[r2SCAN] Au2 Ga1 Pd1 [Fmmm]: Re εr at 633 nm wavelength = -11, imaginary permittivity ε″ at 633 nm = 18
[r2SCAN] Ge2 Ru1 Zr6 [P-62m]: Re εr at 633 nm wavelength = -1.2, imaginary permittivity ε″ at 633 nm = 18
[r2SCAN] Nb2Ge [I4/mmm]: Re εr at 633 nm wavelength = -2.2, imaginary permittivity ε″ at 633 nm = 22
[r2SCAN] Ag1 La2 Sn8 [P4/mmm]: Re εr at 633 nm wavelength = -20, imaginary permittivity ε″ at 633 nm = 19
[r2SCAN] Al5 Ba2 Cu3 [Ibam]: Re εr at 633 nm wavelength = -6.1, imaginary permittivity ε″ at 633 nm = 14
[r2SCAN] Sc4Pd2PtAu [R-3m]: Re εr at 633 nm wavelength = -5.4, imaginary permittivity ε″ at 633 nm = 5.8
[r2SCAN] Cu2 Sb1 Y5 [I4/mcm]: Re εr at 633 nm wavelength = -4.9, imaginary permittivity ε″ at 633 nm = 13
[r2SCAN+rVV10] TaNi2Te3 [P21/m]: Re εr at 633 nm wavelength = 9.0, imaginary permittivity ε″ at 633 nm = 15
[r2SCAN] La1 Mg6 Zn4 [P-6m2]: Re εr at 633 nm wavelength = -14, imaginary permittivity ε″ at 633 nm = 23
[r2SCAN] Au6 Ba2 Bi1 Ga1 [C2/m]: Re εr at 633 nm wavelength = -6.9, imaginary permittivity ε″ at 633 nm = 14
[r2SCAN] Er2Rh3Ge [R-3m]: Re εr at 633 nm wavelength = -1.5, imaginary permittivity ε″ at 633 nm = 24
[r2SCAN] Fe1 Ir1 Mn2 [I-4m2]: Re εr at 633 nm wavelength = 3.4, imaginary permittivity ε″ at 633 nm = 27
[r2SCAN] Cu2 Ga1 Ni5 [I4/mmm]: Re εr at 633 nm wavelength = -13, imaginary permittivity ε″ at 633 nm = 21
[r2SCAN] Hf3Zr3TiN8 [R-3m]: Re εr at 633 nm wavelength = -4.0, imaginary permittivity ε″ at 633 nm = 1.9
[r2SCAN] Co4Ga [I4/m]: Re εr at 633 nm wavelength = -9.2, imaginary permittivity ε″ at 633 nm = 18
[r2SCAN] Ag1 Zn2 [C2/m]: Re εr at 633 nm wavelength = -10, imaginary permittivity ε″ at 633 nm = 17
[r2SCAN] Al2 Mg3 Sc2 [Cmmm]: Re εr at 633 nm wavelength = -12, imaginary permittivity ε″ at 633 nm = 22
[r2SCAN] Ba4Au [Pm-3m]: Re εr at 633 nm wavelength = -8.6, imaginary permittivity ε″ at 633 nm = 7.9
[r2SCAN] Ni1 Sc1 Sn2 [Cmcm]: Re εr at 633 nm wavelength = 4.4, imaginary permittivity ε″ at 633 nm = 21
[r2SCAN] BaGa2 [Imma]: Re εr at 633 nm wavelength = 7.5, imaginary permittivity ε″ at 633 nm = 32
[r2SCAN] Ti2Ni5Cu [I4/mmm]: Re εr at 633 nm wavelength = 8.9, imaginary permittivity ε″ at 633 nm = 53
[r2SCAN] B2 Ni2 Sr1 [Cmcm]: Re εr at 633 nm wavelength = 14, imaginary permittivity ε″ at 633 nm = 9.1
[r2SCAN] Au2 Hf1 Pd6 [C2/m]: Re εr at 633 nm wavelength = -5.2, imaginary permittivity ε″ at 633 nm = 22
[r2SCAN+rVV10] La4As3Se [I4/mmm]: Re εr at 633 nm wavelength = 9.4, imaginary permittivity ε″ at 633 nm = 6.2